DFT results

formula & system & functional & remark & result \\
\hline
C dangling bond (backed by three C) near the SiO$_{2}$/diamond(111) interface & 0.9 Å into the diamond from interface 1, Fermi level at the VBM of diamond, against H2 molecules & r2SCAN meta-GGA & one site in one model; not checked against measurements & E$_{f}$ from the H-passivated site, q = +1 2.54 eV; E$_{f}$ from the H-passivated site, q = 0 2.14 eV; E$_{f}$ from the H-passivated site, q = -1 4.79 eV \\
near-interface O dangling bond back-bonded to two Al for amorphous Al$_{2}$O$_{3}$ on monolayer MoS$_{2}$ & 1.2 Å into the amorphous Al2O3 from interface 1, Fermi level at the VBM of monolayer MoS2, against H2 molecules & HSE06+D3(BJ) & one site in one model; includes a wider rearrangement of the stack; not checked against measurements & E$_{f}$ from the H-passivated site, q = 0 3.27 eV \\